First-principles data

Compound & System & Method & Remark & Quadrupole coupling C_Q of ¹⁷O [MHz] \\
\hline
low-density a-InGaZnO$_4$ (ρ = 4.75 g/cm³) & O atom (bonded to 2 Ga and 1 Zn; 2.87 Å from the defect) at interstitial H (charge -1; as a hydroxyl; nearest metals Zn at 2.4 Å, In at 2.7 Å, Ga at 3.0 Å, Zn at 3.4 Å and Zn at 4.0 Å) & LAK on r2SCAN geometries & such values missed their lab check; a learned potential made the glass; metals trap two of the electrons, and in HSE06 such forms are almost never as stable as charge +1; includes a lasting rearrangement of the glass & 4.90 \\
amorphous multicomponent oxide with In, Ga and Zn cations in a mole ratio of 10:1:1 & O atom (bonded to 4 In; 3.99 Å from the defect) at interstitial H (charge -1; as H on metal; nearest metals Zn at 1.8 Å, In at 2.0 Å, In at 2.1 Å, Zn at 3.2 Å and In at 3.3 Å) & LAK on r2SCAN geometries & such values missed their lab check; a learned potential made the glass; usually not the lowest form at this charge & -0.83 \\